Computed values

* tetragonal (P42/nmc) Hf0.5Zr0.5O2:Zn with Zn at a cation-site fraction of 3.12% and compensating V_O at an O-site fraction of 1.56%, stress-free, one quasi-random Zr16Hf15ZnO63 cell: DFT-LDA (remark: the same calculation in r2SCAN+rVV10 missed its lab check; functionals disagree widely) one third of the trace of the static dielectric tensor at fixed strain 44.5, minimum principal static dielectric constant (clamped, constant strain) 20.3, intermediate principal value of the clamped static dielectric tensor 53.2, largest principal static dielectric constant at fixed strain 59.9
* θ-CuAl2 symmetric tilt grain boundary (112)[1-10] with substitutional P on Al sites, 1.21 solute atoms per nm²: r2SCAN meta-GGA (remark: not checked against measurements; may include another fault beside the boundary; a lower structure may exist) E_seg at the most stable site vs. the same site type in bulk CuAl2 (negative if bound) -0.28 eV